According to HSE03, Ga4NP2Sb (space group #115) has an elastic modulus C33 of 126.8 GPa, an elastic modulus C44 of 60.00 GPa, a Hill-averaged Poisson ratio of 0.258, a Vickers hardness predicted by an empirical model of 7.733 GPa, an aggregate compressional wave velocity V_P of 5.573 km/s and an isotropic aggregate V_S of 3.184 km/s.

At the HSE06+D3(BJ) level, ZrPb2S5Se (space group P3m1) shows a theoretical band-gap energy of 0.69 eV.

According to r2SCAN meta-GGA, ordered Mg0.5Hg0.25Zn0.25S (space group #115) (remark: without LO-TO splitting) has a highest phonon wavenumber at q = 0 (without LO–TO splitting) of 402 1/cm.

According to DFT (PBEsol), La2Cu2GeSi (space group P4mm) has a bulk modulus of 66 GPa.

At the BEEF-vdW level, RhRuAl2 intermetallic (space group #225) shows an average DOS within approximately ±0.2 eV of the Fermi level of 0.287 states/eV per atom and a ⟨v_F⟩ of 8.032 10⁵ m/s.

At the WC level, NbZn2 intermetallic (space group #191) shows an average DOS within approximately ±0.2 eV of the Fermi level of 0.403 states/eV per atom and a ⟨v_F⟩ of 3.562 10⁵ m/s.

According to r2SCAN meta-GGA, ordered Ga0.5Al0.5As (space group #10) has a heat of formation of -0.31 eV atom⁻¹.

According to DFT (PBEsol), VB2 (space group R-3m) (+1.6% uniaxial strain along [0001], other dimensions held) has a frequency of the lowest Γ-point optical mode (negative values denote imaginary frequencies) of 277.4 1/cm.

At the HSE06 hybrid DFT level, LiPd2Sn (space group Fm-3m) shows a frequency of the lowest Γ-point optical mode (negative values denote imaginary frequencies) of 114.4 1/cm.

According to r²SCAN+D3(BJ)-ATM, the mercury hafnium chloride HgHfCl6 (space group #148) has a frequency of the lowest Γ-point optical mode (negative values denote imaginary frequencies) of 42.99 1/cm, a mean electronic dielectric constant ε_∞ of 4.147, a polarization-averaged long-wavelength refractive index of 2.037 and a n_e − n_o of 0.057.

At the HSE06 hybrid DFT level, Ca2Cu3Sn intermetallic (space group #166) (at the lattice parameters of Ca2Pt3Sn) shows an average DOS within approximately ±0.2 eV of the Fermi level of 0.382 states/eV per atom.

According to HSE06 hybrid DFT, the sodium strontium tin chloride Na2SrSnCl6 (space group #146) has a frequency of the lowest Γ-point optical mode (negative values denote imaginary frequencies) of 69.53 1/cm.

According to r²SCAN+D3(BJ), RbHS (space group #63) ((001) plane strained biaxially by +1%) (remark: without LO-TO splitting) has a highest phonon wavenumber at q = 0 (without LO–TO splitting) of 2638 1/cm.

According to SCAN, Ru4AlSn3 intermetallic (space group #229) has an average DOS within approximately ±0.4 eV of the Fermi level of 0.225 states/eV per atom.

According to DFT (PBEsol), TaV2MoO6 (space group R3) (at 5 GPa) (remark: doubtful: it relaxed to a cell whose proportions differ from the given one's by over 8%) has a frequency of the lowest Γ-point optical mode (negative values denote imaginary frequencies) of 151.8 1/cm.

At the r²SCAN+rVV10 level, TiCu7 (space group Fm-3m) (on the lattice of TiIr7) (remark: doubtful) shows a net magnetic moment μ of 0.22 μ_B/atom.

According to PET-MAD-S 1.6+D3(BJ) (machine-learned potential), CdAt2 (space group #166) has a volume of 37.5 Å^3/atom.

At the LAK level, LaPdIrGe2 (space group I-4m2) (on the lattice of LaCoIrGe2) shows an average DOS within approximately ±0.2 eV of the Fermi level of 0.689 states/eV per atom.

At the r2SCAN meta-GGA level, Nb5In intermetallic (space group #189) shows a volume of 18.8 Å^3/atom.

According to HSE06+D3(BJ), VS2 (space group R-3m) (+1.6% biaxial strain in the (0001) plane) has a net magnetic moment μ of 0.33 μ_B/atom.

According to r2SCAN meta-GGA, the iron niobium oxide FeNbO4 (space group #65) (remark: not the ground state) has a heat of formation of -2.34 eV atom⁻¹.

At the PET-MAD-S 1.6+D3(BJ) (machine-learned potential) level, InGaAl4P2As4 (space group #8) (+3% (100) biaxial strain, out-of-plane dimension fixed) shows a strain energy E_s of 20.98 meV atom⁻¹ and an avg. in-plane stress (+ = tension) of 4.689 GPa.

At the DFT (PBEsol) level, Ti5Ru intermetallic (space group #65) (+1% [100] uniaxial strain) shows an average DOS within approximately ±0.2 eV of the Fermi level of 1.274 states/eV per atom, a strain energy E_s of 0.841 meV atom⁻¹ and an axial stress under uniaxial loading (tensile positive) of 1.743 GPa.

At the r²SCAN+rVV10 level, Sn2Bi2STe4 (space group #160) shows a frequency of the lowest Γ-point optical mode (negative values denote imaginary frequencies) of 24.98 1/cm.